Simulation summary

crystal & space group & system & experimental value & method & remark & result \\
\hline
Mo4SSe7 & P3m1 & +0.8% biaxial strain in the (0001) plane & - & optB88-vdW & doubtful & electron effective mass 0.73 electron masses \\
In5GaP2As4 & Cm & - & - & PET-OMAD-S+D3(BJ) (machine-learned potential) & - & volume 26 Å³ per atom \\
Al2PCl & R-3m & - & - & PBE & - & density of states within about 0.2 eV of the Fermi level 0.399 states/eV per atom \\
cubic perovskite calcium metastannate & - & - & CaSnO3 (perovskite, Pnma): optical gap 4.44 eV & GW (G0W0@PBE) & - & computed band gap 4.0 eV \\